Simulation summary

| Crystal | Space group | System | Functional | Remark | Result |
|---|---|---|---|---|---|
| VNi2Al | Fm-3m | (110) surface, 8.1 Å film | MACE-MPA-0 (machine-learned potential) | - | E_surf 1.76 J/m² |
| B4 magnesium selenide | - | Ag-on-Mg substitution, 1 in 24 | OFR2 | - | net μ_spin per cell 1 μB; max. atomic spin moment ms 0.226 μB |
| rhombohedral LiTl2TiCl6 (lithium thallium titanium chloride) | R-3 | (10-10) surface plane, 4.0 Å film | MACE-MPA-0 (machine-learned potential) | - | E_surf 0.07 J/m² |
| Rh3Pb2S2 | R-3m | - | DFT-r2SCAN | - | near-Fermi-level density of states (DOS, window half-width ≈ 0.4 eV) 0.494 states/eV per atom |
| rhombohedral LiLa2TaO6 (lithium lanthanum tantalum oxide) | R-3 | (11-20) surface plane, 5.7 Å film | DFT-r2SCAN | doubtful: it includes the strain energy of another functional's geometry | E_surf 1.08 J/m² |
| KUF6 | R-3 | (11-20) surface, 3.8 Å film | DFT-HSE06 | - | max. atomic spin moment ms 0.857 μB |
| hexagonal Cu3Sn intermetallic | P6_3/mmc | Ir-on-Sn substitution, 1 in 6 | PET-OMAD-S (machine-learned potential) | - | energy of substitution 0.80 eV |
| NiAl2 | - | (100) film, about 13 Å thick ({111} on the underlying cubic axes), with Si for the outermost Al | DFT-r2SCAN | - | E_vac − EF 4.78 eV |
| tetragonal Ag4Cu intermetallic | P4/mmm | (110) surface plane, 8.0 Å film | DFT (LDA) | - | E_vac − EF 4.55 eV |
| Pt3Ge2 | Cmcm | Sc substituting for Ge (7-fold site), 1 in 12 | optPBE-vdW | doubtful: it includes the strain energy of another functional's geometry | energy of substitution -1.32 eV |
| rhombohedral ordered In0.625Ga0.375As | R3 | Pb-on-Ga substitution, 1 in 6 | DFT-PBEsol | - | energy of substitution 0.72 eV |
| rhombohedral Sc4C2F | R-3m | neutral interstitial F, 28-atom cell, from the pure elements | DFT-PBEsol | doubtful: the cells may differ in a second way, such as a distortion that only some of them made, so their differences needn't come from the stated change | formation energy -5.89 eV |